DFT results

Crystal	Space group	Functional	Remark	Net moment [μB/atom]
orthorhombic Li1 Mg1 Sb1	#62	r2SCAN+rVV10	-	0.00
orthorhombic Ag1 Ba1 Cu3 Se3	#63	DFT-r2SCAN	-	0.00
cubic H6 Lu1 Na1 Ru1	#216	DFT-r2SCAN	-	0.00
monoclinic Ga4 Yb1	#12	DFT-r2SCAN	-	0.00
rhombohedral Dy2 Ga3 Pt4	#166	DFT-r2SCAN	4f moments left out	0.00
orthorhombic Dy2 In1 Tl5	#38	DFT-r2SCAN	4f moments left out	0.00
tetragonal Al1 Te1 Zr1	#129	DFT-r2SCAN	-	0.00
Os2Be3Si	C2	DFT-PBEsol	-	0.00
tetragonal Au2 Cl5 Cs2	#121	rev-vdW-DF2	-	0.00
orthorhombic P3 Tc1	#62	DFT-r2SCAN	-	0.00
tetragonal Ga1 Mg4 Pt4	#139	DFT-PBE	-	0.00
Cu2O2S	I-4	DFT-r2SCAN	-	0.00
Ag5PS4Cl2	Amm2	r2SCAN+rVV10	-	0.00
hexagonal Li1 Nb1 O2	#194	DFT-r2SCAN	-	0.00
hexagonal Al2 Ir3 La1	#191	DFT-PBE	-	0.00
trigonal Ga2 Nb1 Ti3	#164	DFT-r2SCAN	-	0.07